Compound	System	Theory	Remark	Bader charge of the reacting Cu atom at the transition state [e]	Bader charge of the reacting O atom at the transition state [e]	Bader charge of the reacting C atom at the transition state [e]	Bader charge of the reacting F atom at the transition state [e]
bare Cu2O(111)	etch step CH2F2(g) → CH2F (on 1 Cu) + F (on 1 Cu), with the surface's Cu-Cu and Cu-Cu formed (CH2F2 breaking its C-F bond), 1.24 nm² cell	r2SCAN+rVV10	the saddle covers only a later part of the step; the surface is metastable, as it has a lower form; charges from the smooth valence density	0.58	-1.04	0.64	-0.64